antifluorite K2Te (111) on top of hexagonal Na3P (0001), coincidence cell 2 by r2SCAN+rVV10 -> work of separation 0.341 J/m², shortest distance across 3.07 Å, interface dipole -0.399 eV
film of Hf (0001) on HfO2 (110) (polar orthorhombic hafnia structure) by r2SCAN+rVV10 with HSE06 band edges -> electron barrier 1.44 eV [expt.: Hf on HfO2: Schottky barrier for electrons 2.15 eV (passive or anodic film on its parent metal, in electrolyte, internal photoemission)]
ErTaIr6 (space group P4/mmm, no. 123), partner: Cu(001), face: (0 0 1) by r2SCAN+rVV10 -> work of adhesion to Cu(001) by r2SCAN+rVV10 4.09 J/m², wetting ratio with Cu(001) by r2SCAN+rVV10 1.00
hexagonal Co (10-10) on top of orthorhombic ZrGe2 (010) by r2SCAN+rVV10 -> work of separation 3.85 J/m², shortest distance across 2.39 Å, contact potential 1.12 eV